Simulation summary

Within r2SCAN, CdMg3Zn2O6 (Cm, No. 8) is found to have a ΔH_mix relative to CdZn5O6 (Cm) and CdMg5O6 (Cm) of -4.657 meV per atom.